Computed values

| crystal | symmetry | theory | result |
|---|---|---|---|
| ScSeO4 | Pc | HSE | calculated E_g 4.85 eV |
| PuClF2 | Cmcm | r²SCAN | m_e* 16.00 m₀ |
| Ca2TiVO6 | C2/m | r2SCAN+U | band gap pressure coefficient -8.7 meV/GPa; calculated derivative of the band gap with respect to ln V 1.66 eV; calculated volume deformation potential of the minimum direct band gap 1.23 eV; log-log slope of magnetic moment versus volume 0.51; bulk modulus B 190 GPa |
| silver chromium disulfide (AgCrS2) | R-3m | r²SCAN | Pugh's ductility index (B/G) 3.59; longitudinal speed of sound 4.72 km s⁻¹; transverse acoustic velocity 2.13 km s⁻¹; average acoustic velocity 2.40 km s⁻¹; Debye temperature 265 K; κ_min 0.69 W m-1 K-1 |